crystal	space group	system	functional	remark	result
Au₄Si	C222₁, no. 20	-	PBEsol	-	density of states within about 0.4 eV of the Fermi level 0.158 states/eV per atom
Nb2Ge	I4/mcm	-	optB88-vdW	-	density of states within about 0.4 eV of the Fermi level 0.730 states/eV per atom
Mo5Ag2	I4/mmm	neutral Mo-on-Ag antisite, 35-atom cell	v2-sregTM	-	density of states within about 0.4 eV of the Fermi level 0.759 states/eV per atom
Fe₅Ge₃	P6₃/mcm, no. 193	Ni substituting for Fe (Ni_Fe) (8-fold site), substitution level 1/20	r2SCAN	-	density of states within about 0.4 eV of the Fermi level 0.666 states/eV per atom; spin polarisation near the Fermi level -49.82 %; net spin moment of the cell 45.82 μB; largest spin moment on one atom 2.842 μB
MgLa₄Co	F4̄3m, no. 216	Ir substituting for Co (Ir_Co), substitution level 1/4	LAK	-	density of states within about 0.4 eV of the Fermi level 0.945 states/eV per atom
Ti₂Co₆B	Fm3̄m, no. 225	Pd substituting for Co (Pd_Co), substitution level 1/24	PBEsol	-	density of states within about 0.4 eV of the Fermi level 0.724 states/eV per atom; spin polarisation near the Fermi level -19.14 %; net spin moment of the cell 8.091 μB; largest spin moment on one atom 0.533 μB
Co₂Al₂Si	P3̄m1, no. 164	-	HSE06	-	density of states within about 0.4 eV of the Fermi level 0.431 states/eV per atom
Ti₈Ta₂C₅	P1̄, no. 2	vanadium substituting for Ti (site 2 of 4), substitution level 1/16	PBEsol	-	density of states within about 0.4 eV of the Fermi level 0.651 states/eV per atom
Sr₈Pt₄Cu₁₂PbAs₁₅	I4̄m2, no. 119	-	PBEsol	-	density of states within about 0.4 eV of the Fermi level 0.367 states/eV per atom
Ca₂Cu₃ZnGe₄	P4̄m2, no. 115	neutral Ca-on-Cu antisite (Ca_Cu) (4-fold site), calculated in a cell of 30 atoms	HISS	-	density of states within about 0.4 eV of the Fermi level 0.253 states/eV per atom
PdFe₂Cu₂Ni₂	P1̄, no. 2	-	HISS	-	density of states within about 0.4 eV of the Fermi level 0.257 states/eV per atom; spin polarisation near the Fermi level -22.79 %; largest spin moment on one atom 3.414 μB
Cs₂PbPdCl₆	Fm3̄m, no. 225	Cu substituting for Pd (Cu_Pd), substitution level 1/4	PBEsol	doubtful	density of states within about 0.4 eV of the Fermi level 0.316 states/eV per atom; spin polarisation near the Fermi level -3.29 %
Ti₅NbAl₆	Immm, no. 71	-	HSE06	-	density of states within about 0.4 eV of the Fermi level 0.523 states/eV per atom
Pd₅SnSi	P4/mmm, no. 123	Al substituting for Si (Al_Si), substitution level 1/4	r2SCAN	-	density of states within about 0.4 eV of the Fermi level 0.218 states/eV per atom
Zr₃SSe₄Te	P3m1, no. 156	-	GFN1-xTB (tight binding)	doubtful: the average over energy may be far from the value at the Fermi level itself, and can even change the other way	density of states within about 0.4 eV of the Fermi level 1.391 states/eV per atom
NiCu3Al4	Cmmm	-	PBEsol	-	density of states within about 0.4 eV of the Fermi level 0.209 states/eV per atom